First-principles data

compound & symmetry & system & method & remark & result \\
\hline
HfCu6Sb & P4/mmm & - & WC & - & density of states within about 0.2 eV of the Fermi level 0.359 states/eV per atom \\
ScTa6Nb2 & P-3m1 & - & r2SCAN & doubtful & density of states within about 0.2 eV of the Fermi level 1.128 states/eV per atom \\
HgO & P3221 & - & r2SCAN+D3(BJ) & - & calculated smallest direct gap 1.546 eV \\
BaIrRhO6 & P312 & at 4 GPa & r2SCAN & - & volume 14.3 Å³ per atom \\